First-principles data

Task: estimate the HSE06 result for the Nᵢ–Si_Hf pair in monoclinic HfO₂ (P2₁/c, #14) (remark: the host may rearrange around Si_Hf–N_i(-3); N_i(-3) can rearrange into a lower defect; the host may rearrange around N_i(-3); N_i can rearrange into a lower defect).
Answer: binding energy Eb (Si_Hf⁰ + Nᵢ³⁻ ⇌ (Si_Hf–Nᵢ)³⁻, energy released on pairing) 1.67 eV